Simulation summary

formula, symmetry, system, method, result
YBiAl2O6, R32, "Sr substituting for Y, 1 in 4", DFT-PBE, lattice parameter along the a axis 5.374 angstrom; c 12.96 angstrom; average distance from the dopant site to its 3 nearest neighbors 2.434 angstrom; relative change in volume per atom 0.679 %
Li2AgSb, "Cmcm, orthorhombic", -, DFT-PBE, lattice parameter along the a axis 8.096 angstrom; b-axis length 7.389 angstrom; c 5.545 angstrom
ordered Ga0.5In0.5Sb, "P3m1, trigonal", "Si replacing Ga (Si_Ga), dopant: Si, 11.1%", DFT (LDA), lattice parameter along the a axis 4.426 angstrom; c 7.256 angstrom; average distance from the dopant site to its 4 nearest neighbors 2.645 angstrom; relative change in volume per atom 0.249 %
ZrMoN2, "P-6m2, hexagonal", "C replacing N (C_N), sublattice concentration 1/18", DFT-PBEsol, lattice parameter along the a axis 2.985 angstrom; c 5.566 angstrom; average distance from the dopant site to its 7 nearest neighbors 2.259 angstrom; relative change in volume per atom 0.214 %